{"compound": "monoclinic Ba2 O6 Sr1 Te1(11-1) surface", "space_group": "C2/m, No. 12", "system": "O-terminated, with SrTeO2 beneath and, on the other side, O-terminated, with 2 Ba beneath", "method": "r²SCAN", "surface energy averaged over both terminations [J/m²]": 1.01, "occupied surface-state level above the bulk VBM [eV]": 0.64, "surface LUMO depth below the bulk conduction band minimum [eV]": 1.57, "directionally averaged mean tensile surface stress f [N/m]": 0.8}
{"compound": "Cu2SiSe3", "space_group": "Cc", "system": "interstitial Se", "method": "HSE06", "remark": "further charges may be stable", "(2−/0) defect level above the top of the valence band [eV]": 1.21, "(2−/0) defect level below the bottom of the conduction band [eV]": 0.18}
{"compound": "ordered zinc blende In0.5Ga0.5As", "system": "C_{i} migration, net charge 0, unpaired electrons: 2", "method": "RPA+ on r²SCAN's orbitals", "remark": "The search reached its limit of time before it had tried every likely hop, so a lower path is likelier than usual; In r2SCAN, with 0 unpaired electrons, a form that isn't compact lies up to 0.2 eV below the one that the barrier counts from; In r2SCAN, at the highest saddle, a mostly filled level lies 0.22 eV above the host's conduction edge, so with that method's gap the defect may not hold this charge there; In HSE06 the form with 0 unpaired electrons is 0.08 eV lower, and its own barrier is 0.68 eV", "migration barrier in the (0 0 1) plane [eV]": 0.73}
{"compound": "α-quartz SiO2", "system": "Fe_{i} migration, singly positive, unpaired electrons: 3", "method": "r²SCAN", "migration barrier along [0 0 1] [eV]": 0.17, "migration barrier ΔEm in all three dimensions (upper limit) [eV]": 0.98}
{"compound": "triclinic O11 P4 Zn1(010) surface", "space_group": "P-1, No. 2", "system": "O-terminated, with O, 2 O, P, PO, P and O beneath", "method": "r²SCAN", "outward relaxation of surface O atoms relative to the slab center [Å]": -0.05}
{"compound": "orthorhombic I1 O2 Ta1", "space_group": "Cmcm, No. 63", "method": "r²SCAN+rVV10", "energy above the ground-state hull [meV/atom]": 0.0, "E_coh [eV atom⁻¹]": 6.25, "calculated density [g/cm^3]": 7.41, "ΔEf with SOC [eV atom⁻¹]": -2.365}
{"compound": "KBi4F13", "space_group": "I-4", "system": "O on F's site, site 2c at 0 0.5 0.25", "method": "r²SCAN with HSE06 band edges", "remark": "further charges may be stable", "(+/3+) defect level above the top of the valence band [eV]": 1.05, "(+/3+) defect level below the bottom of the conduction band [eV]": 5.55, "(0/+) defect level above the top of the valence band [eV]": 1.24, "(0/+) defect level below the bottom of the conduction band [eV]": 5.36, "(−/0) defect level above the top of the valence band [eV]": 1.39, "(−/0) defect level below the bottom of the conduction band [eV]": 5.21}
{"compound": "monoclinic Au2 O11 Se4", "space_group": "C2/c, No. 15", "system": "sulfur-on-oxygen substitution (S_{O}), crystallographic site 8f, atomic coordinates (0.1, 0.01, 0.5)", "method": "r²SCAN with HSE06 band edges", "(0/2+) defect level above the top of the valence band [eV]": 1.25, "(0/2+) defect level below the bottom of the conduction band [eV]": 1.73}
{"compound": "Mg14CoMnO16", "space_group": "P4/mmm", "system": "neutral O vacancy, site 1a at 0 0 0, O-rich", "method": "r²SCAN+U", "change in total magnetic moment [μB]": 0.0}
{"compound": "IrVO5", "space_group": "C2/c", "system": "(001) surface, ending in O over Ir and, on the other side, ending in O over VO", "method": "r²SCAN", "surface energy averaged over both terminations [J/m²]": 1.11, "directionally averaged mean tensile surface stress f [N/m]": 0.5}
{"compound": "monoclinic S3 Sb2(101) surface", "space_group": "P21/m, No. 11", "system": "S-terminated, with Sb beneath, from the bulk band edges", "method": "r²SCAN+rVV10", "CBM depth below vacuum [eV]": 4.14}
{"compound": "MgSb2O6", "space_group": "P42/mnm", "system": "(110) surface, ending in 3 O over Mg2Sb4O6", "method": "r²SCAN", "outward relaxation of surface O atoms relative to the slab center [Å]": 0.07}
{"compound": "monoclinic Pt1 Sn2 Sr2(010) surface", "space_group": "C2/m, No. 12", "system": "Pt1 Sn2 Sr2-terminated, with Pt1 Sn2 Sr2 beneath", "method": "r²SCAN", "surface energy σ [J/m²]": 0.84}
{"compound": "Nb0.233W0.767B", "space_group": "Cmcm", "system": "random alloy", "method": "r²SCAN", "E_f [eV atom⁻¹]": -0.49}
{"compound": "TiAl3-type NbGa3(112) surface", "system": "NbGa3-terminated, with NbGa3 beneath", "method": "r²SCAN", "electron work function [eV]": 4.27}
{"compound": "4H-SiC", "system": "chlorine–beryllium complex (Cl_{C}–Be_{Si})", "method": "HSE06", "remark": "shallow levels aren't counted", "highest thermodynamically stable charge state [e]": 1, "minimum stable charge [e]": -1}